Computed values

We ran r²SCAN+rVV10 on rutile TiO₂ with 1 Ti replaced by Ga and 1 O by Cl in a supercell of 8 formula units (most stable of the configurations tested, unstressed, monoclinic Cm, axes as in ideal rutile with a ≤ b) (remark: not checked against measurements; undoped rutile TiO2 comes out much too soft; includes local shifts around the defects) and found that its average polar displacement of Ti along a is 0.084 Å, its average polar displacement of Ti along b is 0.084 Å and its average Ti polar off-centering along c is 0.057 Å.